Calculated properties

We ran r2SCAN meta-GGA on MgNSbTh (R-3m) and found that its average volume per atom is 23.0 Å3/atom.
When chromium platinum nitride (Cr₃PtN) (P-1) is calculated with r2SCAN meta-GGA, the B0 is 160 GPa.